DFT results

ScFe3Si2 (P6/mmm) by r2SCAN, with independent particles -> k (film, λ = 193 nm) 2.10, film n at 193 nm 1.93
ordered CsIn₀.₅Al₀.₅F₃ (Fm-3m) by HSE06 -> formation energy -3.01 eV/atom
Be₂ZnTe₃ (Cc) by r2SCAN+rVV10 -> density 5.34 g/cm^3, energy above the lowest-energy combination of other phases 9 meV per atom, cohesive energy 3.30 eV/atom
Cu2ZnSnTe3S (Cm) by r2SCAN+rVV10 -> spectral width of the hyperbolic region 0.00 eV, C*_ab 3, lightness index L* 62, CIELAB a* -2, b* color value (+ yellow, − blue) -2, solar-weighted absorptance of a planar surface 68 %